Calculated properties

Crystal  Symmetry  System  Functional  Remark  Formation energy E_f [eV]
MgCdZn2O4  R3m  neutral Cd-on-Mg antisite, 32-atom cell, from the pure elements  PBEsol+D3(BJ)  doubtful: it includes the strain energy of another functional's geometry  3.37
tetragonal ScRuRh2B  No. 123  neutral hydrogen interstitial (H_i), relative to the pure elements, supercell of 30 atoms  BEEF-vdW  doubtful: it includes the strain energy of another functional's geometry  -0.18
rhombohedral ordered ZnS0.125Se0.875  No. 160  neutral missing selenium atom (V_Se) (site 5 of 7), relative to the pure elements, supercell of 48 atoms  SevenNet-0+D3(BJ) (machine-learned potential)  -  3.64
monoclinic Au4In2Sb  No. 11  neutral antisite indium on the gold sublattice (In_Au) (10-fold site), relative to the pure elements, supercell of 28 atoms  SevenNet-0 (machine-learned potential)  -  0.05
rhombohedral Hf3Co8Cu  No. 160  neutral missing cobalt atom (V_Co) (site 2 of 4), relative to the pure elements, supercell of 36 atoms  MACE-MPA-0 (machine-learned potential)  -  1.94
tetragonal Ti5Ru4Pd  No. 123  neutral missing ruthenium atom (V_Ru) (site 1 of 2), relative to the pure elements, supercell of 40 atoms  r²SCAN  -  2.90
BSF  Amm2  neutral Li interstitial, 24-atom cell, from the pure elements  r²SCAN+D3(BJ)  -  -0.48
orthorhombic CsSnF3 (cesium tin fluoride)  No. 62  neutral missing fluorine atom (V_F) (site 2 of 3), relative to the pure elements, supercell of 40 atoms  AM05  doubtful: it includes the strain energy of another functional's geometry  5.10
orthorhombic CoNi3Ge2Si2  No. 38  neutral hydrogen interstitial (H_i), relative to the pure elements, supercell of 32 atoms  LDA  doubtful: it includes the strain energy of another functional's geometry  0.17
ThCr2Si2-type BaRu2As2  No. 139  neutral antisite ruthenium on the arsenic sublattice (Ru_As), relative to the pure elements, supercell of 25 atoms  optB88-vdW  doubtful: it includes the strain energy of another functional's geometry  3.55
monoclinic HfTa4Nb2C7  No. 12  neutral missing tantalum atom (V_Ta) (site 2 of 2), relative to the pure elements, supercell of 28 atoms  PBEsol  -  5.03
tetragonal CaPt2GeSi  No. 129  neutral antisite platinum on the silicon sublattice (Pt_Si), relative to the pure elements, supercell of 30 atoms  WC  doubtful: it includes the strain energy of another functional's geometry  1.93
rhombohedral Cr3GaTiSe8  No. 160  neutral antisite titanium on the chromium sublattice (Ti_Cr), relative to the pure elements, supercell of 26 atoms  r²SCAN  -  -1.32
Y5ScCu4  P4/mmm  neutral Cu vacancy (site 1 of 2), 40-atom cell, from the pure elements  MACE-MPA-0 (machine-learned potential)  -  1.08
LiSbS2  R-3  neutral Cu interstitial, 48-atom cell, from the pure elements  r²SCAN+D4  -  0.59
Ta3MoC2  P3m1  neutral Mo-on-Ta antisite (site 1 of 3), 24-atom cell, from the pure elements  PBEsol  -  0.89